DFT results

Formula  Symmetry  Method  Enthalpy of mixing ΔH_mix from the Cmcm end members BaPdS₂ and BaPdSe₂ [meV atom⁻¹]
BaPdSeS  P2₁/m, No. 11  AM05  3.767
Ba₂Pd₂Se₃S  Pm, No. 6  WC  4.057